First-principles data

Formula & Space group & System & Theory & Result \\
\hline
orthorhombic BaSi2 & Pnma & +1.5% uniaxial strain along [001] & r2SCAN meta-GGA & longest Si–neighbour distance in the first coordination sphere 2.416 angstrom; mean ε_trans -0.428 % \\
FeB-type HfSi & Pnma & +0.5% biaxial strain in the (100) plane & r2SCAN meta-GGA & longest Si–neighbour distance in the first coordination sphere 2.876 angstrom; ε_zz (z normal to the (100) plane) -0.395 % \\
F8SiSr2 & C2/m, no. 12 & +2% uniaxial strain parallel to [001] & HSE06 hybrid DFT & longest Si–neighbour distance in the first coordination sphere 1.720 angstrom; mean ε_trans -0.464 % \\
Si2N2O & Cmc21 & +4.5% biaxial strain in the (001) plane & r2SCAN meta-GGA & longest Si–neighbour distance in the first coordination sphere 1.771 angstrom; ε_zz (z normal to the (001) plane) -1.675 % \\
Ag2CdSiS4 & Pmn21 & -1.2% biaxial strain in the (010) plane & r2SCAN meta-GGA & longest Si–neighbour distance in the first coordination sphere 2.141 angstrom; ε_zz (z normal to the (010) plane) 1.476 % \\
SiSn & Pmma, no. 51 & biaxial ε_∥ = +1.2%, (001) plane & r2SCAN meta-GGA & longest Si–neighbour distance in the first coordination sphere 2.612 angstrom; ε_zz (z normal to the (001) plane) -0.967 % \\
Si3Sn2 & Imm2, no. 44 & external pressure of 4.5 GPa & r2SCAN meta-GGA & longest Si–neighbour distance in the first coordination sphere 2.543 angstrom; relative volume change -5.614 % \\